Computed values

formula  case  method  remark  E<sub>B</sub>(Al 2p3/2) − E<sub>B</sub>(substrate Al 2p3/2) [eV]
amorphous Al2O3 with 7.2 F per nm²  surface Al atom (bonded to F and 4 O, and to O of the adsorbate; 1.8 Å below the adsorbate-free surface's top heavy atom) beside intact adsorbed MeOH, coverage 0.90 per nm²  HSE06 ΔSCF on r²SCAN+rVV10 geometries  its lab check passed, but had no case like this; one small patch, and a learned potential made the glass; the surface is metastable, as it has a lower form  0.71